At the r2SCAN level, an In atom (neighbours O at 2.04, 2.09, 2.31 and 2.37 Å; H at 1.70 Å; nearest metal Zn at 3.14 Å; 1.7 Å from the defect) at an O vacancy holding one H (charge -1; as H on metal; the missing O was bonded to 4 In; nearest metals In at 1.9 Å, In at 2.1 Å, In at 2.3 Å, In at 2.6 Å and Zn at 3.1 Å) in amorphous In-Zn mixed oxide with a molar In-to-Zn ratio of 1:1 (remark: such values missed their lab check, which had only other elements; a learned potential made the glass; it may ionize in a larger cell; metals trap two of the electrons, and in HSE06 such forms are almost never as stable as charge +1) shows a nuclear quadrupole interaction constant C_Q(¹¹⁵In) of -495 MHz and an electric field gradient asymmetry parameter of 0.32.
At the optB88-vdW//rev-vdW-DF2 level, the reaction BH3* → BH2* + H* on Mo(321) (remark: the same calculation in rev-vdW-DF2 missed its lab check) shows a reaction barrier measured from the adsorbed reactant of 0.05 eV and an ETS relative to the gas-phase reactant of -2.59 eV.
According to r2SCAN, an In atom (bonded to 5 O; 3.67 Å from the defect) at interstitial H (charge -1; as a hydroxyl; nearest metals In at 2.4 Å, In at 2.5 Å, Ga at 2.9 Å, Ga at 2.9 Å and In at 3.1 Å) in amorphous In-Ga-Zn oxide (In:Ga:Zn = 4:2:3) (remark: such values missed their lab check, which had only other elements; a learned potential made the glass; it may ionize in a larger cell; metals trap two of the electrons, and in HSE06 such forms are almost never as stable as charge +1; includes a lasting rearrangement of the glass) has a nuclear quadrupole interaction constant C_Q(¹¹⁵In) of 114 MHz and an electric field gradient asymmetry parameter of 0.60.
According to ωB97M-V/SMD//B3LYP-D4, the aqueous cleavage of the Si-O bond of SiF3-OB(OH)3⁻ (a cluster model of borosilicate glass) by F⁻ (explicit solvation by 3 further H2O, 1 mol dm⁻³ etchant, by an associative mechanism) (remark: this method missed its lab check; continuum solvation is poor at so high a charge) has a relative Gibbs energy of intermediate 3 (adduct, 25 °C, separated reactants = 0) of -3.7 kJ/mol, a G(TS4) − G(separated reactants) for Si-O cleavage at 25 °C of 23.3 kJ/mol and a Gibbs free energy of the product complex relative to the separated reactants at 25 °C of -2.2 kJ/mol.